Computed values

formula, space group, functional, permittivity at 633 nm (ε1), permittivity at 633 nm (ε2)
BaAcMnO₄, I4mm, r2SCAN+U, 3.1, 1.7
Sc2Ni2Sn, Cmmm, r2SCAN, -0.58, 14
Sc₄Au₅Al, P4/mmm, r2SCAN, -6.5, 10
MnPdTe₂, R3m, r2SCAN+rVV10, 0.31, 8.2
Ba₂Pd₆AsP, R3̄m, r2SCAN, 3.0, 15
LiAuSn, P6₃/mmc, r2SCAN, -10, 25
Hf2MnAl, P4/mmm, r2SCAN, 19, 28
NaAc₄Co₃O₁₂, Im3̄, r2SCAN+U, 4.2, 2.0